| Crystal | Case | Method | Remark | Result |
|---|---|---|---|---|
| surface-hydroxylated alpha-Al$_{2}$O$_{3}$(0001) with bridged OH groups at an areal density of 15.3 nm⁻² | ordered monolayer of the silanetriol C2H8O3Si (O-H* + R-Si(OH)3 → O-Si(OH)2R* + H2O, R = ethyl), 5.11 molecules per square nanometre, with 1 in the computational cell | rev-vdW-DF2 | this kind of calculation missed its lab check; such changes were mostly too negative; the silanes aren't cross-linked | work function change upon coating (vacuum level shift, no band bending) 0.98 eV |
| c-[C(CH(CH$_{3}$)$_{2}$)CHCHC(CH$_{3}$)(O)CHCH]* → c-[C(C(CH$_{3}$)$_{2}$)CHCHC(CH$_{3}$)(O)CHCH]* + H* on Ru(10$\bar{1}$1) | - | harmonic transition-state theory on optB88-vdW//rev-vdW-DF2 | the same calculation in rev-vdW-DF2 missed its lab check on barriers | log10 k$_{f}$(200 °C) in s⁻¹ 10.5; log10 k$_{f}$(300 °C) in s⁻¹ 10.8; log10 k$_{f}$(400 °C) in s⁻¹ 11.1; log10 of the reverse rate constant in s⁻¹ at 300 °C, per site at unit coverages 7.2 |